{"compound": "Nb2MnIr3", "space_group": "Cmmm", "system": "120° spiral magnetic order", "method": "DFT-LDA", "density of electronic states g(E) within roughly 0.4 eV on either side of the Fermi level [states/eV per atom]": 0.706, "largest local spin magnetic moment μ_spin [μB]": 0.293}
{"compound": "Pu2InGe", "space_group": "P4/mmm", "method": "PBEsol+SOC", "remark": "not the ground state", "density of electronic states g(E) within roughly 0.4 eV on either side of the Fermi level [states/eV per atom]": 2.183, "largest local spin magnetic moment μ_spin [μB]": 4.978, "largest single-atom μ_orb (magnitude) [μB]": 2.045}
{"compound": "Zr5MnSb3", "space_group": "P63/mcm", "system": "magnetic ordering: ferromagnetic", "method": "GGA-PBEsol", "density of electronic states g(E) within roughly 0.4 eV on either side of the Fermi level [states/eV per atom]": 0.780, "spin polarization ratio near the Fermi energy [%]": -0.14, "largest local spin magnetic moment μ_spin [μB]": 1.567}
{"compound": "C10H6Br2AgI4N2", "space_group": "P-1", "method": "HSE06+D3(BJ)", "remark": "doubtful: a missing or small moment may come from starting with too little spin, or none", "density of electronic states g(E) within roughly 0.4 eV on either side of the Fermi level [states/eV per atom]": 0.112}
{"compound": "Ti3Co2Si3", "space_group": "Cmcm", "system": "-1.2% uniaxial strain parallel to [010]", "method": "GGA-PBEsol", "density of electronic states g(E) within roughly 0.4 eV on either side of the Fermi level [states/eV per atom]": 0.793, "strain energy per atom [meV per atom]": 1.403, "uniaxial stress σ (positive in tension) [GPa]": -2.485}
{"compound": "Cu5InF8", "space_group": "R-3m", "method": "DFT-LDA", "density of electronic states g(E) within roughly 0.4 eV on either side of the Fermi level [states/eV per atom]": 0.980}
{"compound": "TiAu4", "space_group": "Pnma", "system": "-0.75% equibiaxial strain in (001)", "method": "r2SCAN meta-GGA", "density of electronic states g(E) within roughly 0.4 eV on either side of the Fermi level [states/eV per atom]": 0.425, "strain energy per atom [meV per atom]": 1.522, "average in-plane stress (tensile positive) [GPa]": -1.857}
{"compound": "PdNi4Cu4In3", "space_group": "P3m1", "method": "r2SCAN+rVV10", "density of electronic states g(E) within roughly 0.4 eV on either side of the Fermi level [states/eV per atom]": 0.506}